Calculated properties

[PBEsol ΔSCF on r2SCAN+rVV10 geometries] bare Cu(111), surface Cu atom (bonded to 9 Cu, and to N of the adsorbate; 0.3 Å above the adsorbate-free surface's top heavy atom; one of 2 alike) beside intact adsorbed Ti(NMe2)4, coverage 0.67 per nm² (remark: its lab check passed, but had no case like this): core-level Cu 2p3/2 binding energy (from the Fermi level, calibrated to one measured line) = 932.58 eV, core-level Cu 2p3/2 binding-energy shift (relative to the substrate's own line) = -0.23 eV